DFT results

a single W adatom on Cu(111)
functional: PBEsol
remark: the same calculation in r2SCAN+rVV10 missed its lab check on metal adatoms
adsorption energy from the free atom (negative if bound): -3.582 eV

lone Rh ad-atom directly on TiN(100), with no layer in between
functional: RPBE
remark: the same calculation in r2SCAN+rVV10 missed its lab check on metal adatoms; the program warned about an electronic state
adsorption energy from the free atom (negative if bound): -3.226 eV

a single Cu adatom on Co(0001)
functional: r2SCAN+rVV10
remark: this method missed its lab check on metal adatoms
adsorption energy from the free atom (negative if bound): -3.377 eV

Ru monomer on W(110) with a quarter of the first-layer atoms replaced by Si
functional: PBEsol
remark: the same calculation in r2SCAN+rVV10 missed its lab check on metal adatoms; the added element's arrangement is assumed
adsorption energy from the free atom (negative if bound): -7.330 eV